Calculated properties

Formula; System; Method; Remark; Harmonic wavenumber of the guest with the glass held still (7th highest mode) [cm-1]; Harmonic wavenumber of the guest with the glass held still (8th highest mode) [cm-1]; Harmonic wavenumber of the guest with the glass held still (9th highest mode) [cm-1]
amorphous As₂Se₃ network; one H2O molecule, most favorable site in one cell, center to nearest glass atom 2.77 Å before insertion, shortest contact after insertion 2.38 Å for H–Se, no thermal motion; r2SCAN+rVV10; a learned potential made the glass; 160; 130; 90